r²SCAN gives TaVB2 (Pmc2_1, No. 26) a modulus of rigidity (G) of 230 GPa and a Young's modulus of elasticity of 546 GPa.

r²SCAN predicts that InGaO3 (R-3) has a modulus of rigidity (G) of 81 GPa and a Young's modulus of elasticity of 214 GPa.

HSE gives B7AsO12 (P-1, No. 2) a calculated energy gap of 6.68 eV.

r²SCAN gives Mg5Ta4O15 (102) (P1, No. 1) a γ_surf of 1.17 J/m2.

r²SCAN gives lutetium orthovanadate (Cmcm, No. 63) a modulus of rigidity (G) of 42 GPa and a Young's modulus of elasticity of 108 GPa.

r²SCAN gives Na2RuNbO6 (I2_12_12_1, No. 24) a ΔEf of -1.97 eV per atom.

r2SCAN+rVV10 predicts that BaIr2P2 (I4/mmm, No. 139) has a ΔEf of -0.97 eV per atom.

r²SCAN gives ordered Ga2Sn0.5Ge0.5S (I-4, No. 82) a donor level depth EC − ED (hydrogenic model) of 3.1 meV, an orbit radius of a donor electron in the hydrogenic model of 134.5 Å and a static relative permittivity εr screening a point charge of 17.3.

r2SCAN+rVV10 gives TlLaO2 (R-3m, No. 166) a modulus of rigidity (G) of 34 GPa and a Young's modulus of elasticity of 89 GPa.

r2SCAN+rVV10 predicts that niobium disulfide (Ama2, No. 40) has a theoretical density of 4.25 g cm⁻³, an E_hull (compound itself excluded from the hull) of 16 meV atom⁻¹ and a cohesive energy of 5.52 eV per atom. As measured, NbS2 (phase not stated) has a density of 4.4 g/cm³ and a cohesive energy of 5.68 eV per atom.

a fit to the RPA's screening (on r2SCAN's bands) predicts that ordered GeSe0.75S0.25 (P-1, No. 2) has a range-separation parameter μ of 1.23 Å⁻¹.

r²SCAN predicts that Tm3GaO6 (Cmc2_1, No. 36) has a theoretical density of 8.88 g cm⁻³ and an E_hull (compound itself excluded from the hull) of 8 meV atom⁻¹.

r²SCAN gives NaBC7 (P2/m, No. 10) a ΔEf of -0.09 eV per atom.

r2SCAN+rVV10 predicts that CuMg2N2 (I4/mmm, No. 139) has a ΔEf of -0.51 eV per atom.

r2SCAN+rVV10 predicts that KLa3Te4 (01-15) (R-3m, No. 166) has a γ_surf of 0.59 J/m2.

r2SCAN+rVV10 predicts that V3O7 (Cc) has a theoretical density of 4.40 g cm⁻³, an E_hull (compound itself excluded from the hull) of 29 meV atom⁻¹ and a cohesive energy of 6.01 eV per atom. When V3O7 (C2/c) is measured, the density is 3.61 g/cm³.